First-principles data

Compound	Space group	Case	Functional	Remark	Relative formation energy of N (most stable site = 0) under extreme Pd-rich conditions, at which a native defect forms at no energy cost [eV]
Pd$_{2}$Al$_{3}$	P$\bar{3}$m1, #164	nitrogen displaced off-center from the palladium lattice site	DFT-PBEsol	not checked against measurements; a lower pair with a displaced host atom isn't counted	0.34